Simulation summary

formula & case & method & remark & result \\
\hline
amorphous indium-zinc oxide (1:3 In:Zn) & O atom (bonded to 2 In and 2 Zn; 3.09 Å from the defect) at an O vacancy with one H 4.1 Å away (charge -1; as H on metal; the missing O was bonded to 1 In and 3 Zn; the metals nearest to the vacant site are In at 1.4 Å, Zn at 1.8 Å, Zn at 2.1 Å, Zn at 2.7 Å and Zn at 3.3 Å) & HSE06 on r²SCAN geometries & such values missed their lab check; a learned potential made the glass; it may ionize in a larger cell; metals trap two of the electrons, and in HSE06 such forms are almost never as stable as charge +1; the sign means little, as η is near 1 & quadrupole coupling C_Q of ¹⁷O -1.64 MHz \\
amorphous indium-zinc oxide (1:5 In:Zn) & O atom (bonded to 4 Zn; 3.35 Å from the defect) at an O vacancy with one H 2.3 Å away (charge -1; as H on metal; the missing O was bonded to 1 In and 4 Zn; the metals nearest to the vacant site are Zn at 1.5 Å, Zn at 1.7 Å, Zn at 2.0 Å, Zn at 2.4 Å and In at 2.4 Å) & LAK on r²SCAN geometries & such values missed their lab check; a learned potential made the glass; it may ionize in a larger cell; metals trap two of the electrons, and in HSE06 such forms are almost never as stable as charge +1 & quadrupole coupling C_Q of ¹⁷O -2.87 MHz \\
a-In–Ga–Zn–O with cation ratio In:Ga:Zn = 2:1:3 & O atom (bonded to 1 In and 2 Ga; 3.04 Å from the defect) at interstitial H (charge -1; as a hydroxyl; nearest metals Zn at 2.3 Å, In at 2.5 Å, Zn at 2.6 Å, In at 2.8 Å and In at 2.8 Å) & HSE06 on r²SCAN geometries & such values missed their lab check; a learned potential made the glass; it may ionize in a larger cell; metals trap two of the electrons, and in HSE06 such forms are almost never as stable as charge +1 & quadrupole coupling C_Q of ¹⁷O 5.18 MHz \\
amorphous indium-gallium oxide (2:1 In:Ga) & O atom (bonded to 3 In and 1 Ga; 3.58 Å from the defect) at an O vacancy (charge +2; the missing O was bonded to 2 In and 2 Ga; nearest metals In at 1.8 Å, Ga at 2.1 Å, In at 2.2 Å, Ga at 2.6 Å and Ga at 3.4 Å) & LAK on r²SCAN geometries & such values missed their lab check; a learned potential made the glass; includes a lasting rearrangement of the glass & quadrupole coupling C_Q of ¹⁷O -1.65 MHz \\
a-In–Ga–Zn–O with cation ratio In:Ga:Zn = 3:1:2 & O atom (bonded to 2 In and 2 Zn; to 1 In and 3 Zn without the defect; 2.88 Å from the defect) at an O vacancy (charge +2; the missing O was bonded to 2 In, 1 Ga and 1 Zn; nearest metals In at 1.9 Å, Ga at 2.0 Å, In at 2.6 Å, In at 2.9 Å and Zn at 3.2 Å) & HSE06 on r²SCAN geometries & such values missed their lab check; a learned potential made the glass; includes a lasting rearrangement of the glass & quadrupole coupling C_Q of ¹⁷O -2.02 MHz \\
low-density amorphous structure of InGaZnO$_4$ at 5.24 grams per cubic centimetre & O atom (bonded to 2 In and 1 Ga; 3.35 Å from the defect) at an O vacancy holding two H (charge 0; as two H on metals; the missing O was bonded to 1 In, 1 Ga and 1 Zn; nearest metals Ga at 1.7 Å, Zn at 2.0 Å, In at 2.6 Å, Zn at 3.0 Å and In at 3.6 Å) & LAK on r²SCAN geometries & such values missed their lab check; a learned potential made the glass; includes a lasting rearrangement of the glass & quadrupole coupling C_Q of ¹⁷O 4.19 MHz \\
amorphous In-Ga-Zn oxide (In:Ga:Zn = 1:4:1) & O atom (bonded to 1 In, 1 Ga and 1 Zn; 2.78 Å from the defect) at interstitial H (charge -1; as H on metal; nearest metals Ga at 1.8 Å, In at 1.9 Å, Ga at 2.8 Å, Ga at 3.0 Å and Zn at 3.2 Å) & HSE06 on r²SCAN geometries & such values missed their lab check; a learned potential made the glass; usually not the lowest form at this charge & quadrupole coupling C_Q of ¹⁷O 5.23 MHz \\
a-In–Ga–Zn–O with cation ratio In:Ga:Zn = 1:2:1 & O atom (bonded to 2 In and 1 Ga at 1.94 to 2.09 Å), undefected host, quenched structure no. 5 & HSE06 on r²SCAN geometries & such values missed their lab check; a learned potential made the glass & quadrupole coupling C_Q of ¹⁷O 5.89 MHz \\
amorphous In-Ga-Zn oxide (In:Ga:Zn = 2:3:1) & O atom (bonded to 2 In, 1 Ga and 1 Zn at 1.89 to 2.43 Å), defect-free, quenched sample 8 & r2SCAN meta-GGA & such values missed their lab check; a learned potential made the glass & quadrupole coupling C_Q of ¹⁷O -1.65 MHz; field-gradient asymmetry η 0.57 \\
a-In–Ga–Zn–O with cation ratio In:Ga:Zn = 3:1:1 & O atom (bonded to 3 In and 1 Zn; 2.83 Å from the defect) at interstitial H (charge -1; as a hydroxyl; nearest metals In at 2.3 Å, Zn at 2.3 Å, Zn at 2.6 Å, In at 2.7 Å and In at 2.8 Å) & r2SCAN meta-GGA & such values missed their lab check; a learned potential made the glass; it may ionize in a larger cell; metals trap two of the electrons, and in HSE06 such forms are almost never as stable as charge +1 & quadrupole coupling C_Q of ¹⁷O 2.57 MHz; field-gradient asymmetry η 0.82 \\
amorphous In-Ga-Zn oxide (In:Ga:Zn = 4:1:1) & O atom (bonded to 2 In and 1 Ga; 3.83 Å from the defect) at an O vacancy holding one H (charge -1; as H on metal; the missing O was bonded to 1 In and 2 Ga; nearest metals Ga at 1.6 Å, In at 1.7 Å, Ga at 2.1 Å, In at 3.5 Å and In at 3.6 Å) & r2SCAN meta-GGA & such values missed their lab check; a learned potential made the glass; it may ionize in a larger cell; metals trap two of the electrons, and in HSE06 such forms are almost never as stable as charge +1 & quadrupole coupling C_Q of ¹⁷O 5.01 MHz; field-gradient asymmetry η 0.80 \\
amorphous gallium-zinc oxide (1:2 Ga:Zn) & O atom (bonded to 4 Zn; to 3 Zn without the defect; 3.29 Å from the defect) at an O vacancy with one H 3.9 Å away (charge -1; as H on metal; the missing O was bonded to 4 Zn; the metals nearest to the vacant site are Zn at 1.6 Å, Zn at 1.8 Å, Zn at 1.9 Å, Zn at 2.1 Å and Zn at 2.9 Å) & r2SCAN meta-GGA & such values missed their lab check; a learned potential made the glass; it may ionize in a larger cell; metals trap two of the electrons, and in HSE06 such forms are almost never as stable as charge +1 & quadrupole coupling C_Q of ¹⁷O -2.61 MHz; field-gradient asymmetry η 0.86 \\